Computed values

formula & space group & system & theory & electronic DOS in a window of about ±0.4 eV centered on the Fermi energy [states/eV per atom] \\
\hline
AgTaS₃ & Cmcm & platinum substituting for silver, site fraction 1/6 & r2SCAN+SOC & 0.173 \\